Calculated properties

* trigonal Cs2ScCoBr6 (#164): DFT-r2SCAN mean atomic volume 32 Å³/atom
* rhombohedral Sb3AsAg4Se8 (#166): DFT-PBEsol E_f -0.2 eV atom⁻¹
* hexagonal Ca3Pd2In3Ge (10-10) (#189), film thickness 13.1 Å: vdW-DF-cx work function 2.6 eV
* hexagonal Ti4C2AsP (#187): DFT (LDA) electronic density of states near the Fermi level (within about 0.2 eV) 0.650 states/eV per atom
* Y8Ge5Sn (I-4), neutral Sn-on-Ge antisite (site 1 of 2), 28-atom cell: BEEF-vdW electronic density of states near the Fermi level (within about 0.4 eV) 0.455 states/eV per atom
* monoclinic Hf2NiGe2 (010) (#12), film thickness 7.8 Å: DFT (LDA) work function 4.3 eV
* orthorhombic Zn2SnSiN4 (#31), point defect Bi_Si, 1-in-4 replacement: DSH theoretical largest Eg near the Fermi energy 0.965 eV, theoretical E_gap (HOMO-LUMO) 0.632 eV, net spin magnetisation per cell 1 μB, largest single-site spin moment (m_max) 0.212 μB
* monoclinic PtCuAl4 (#12), point defect V_Al⁰ (next to 1 Cu and 3 Pt), supercell of 36 atoms: DFT-PBEsol (remark: doubtful) electronic density of states near the Fermi level (within about 0.4 eV) 0.351 states/eV per atom
* CdHg4SSe4 (F222), Ga substituting for Hg (next to 4 Se), 1 in 12: optB88-vdW theoretical E_gap (HOMO-LUMO) 0.000 eV
* tetragonal CrCo5Ga4 (101) (#123), film thickness 8.3 Å: DFT-HSE06 theoretical electronic band gap 0.0 eV
* monoclinic Sr6GeN2 (#12): PET-OMat-S (machine-learned potential) E_f -0.5 eV atom⁻¹
* hexagonal CoPd3 (#194): PBEsol+DMFT largest screened d-shell local moment in the paramagnetic phase 1.874 μB, highest instantaneous on-site magnetic moment of the d electrons 2.016 μB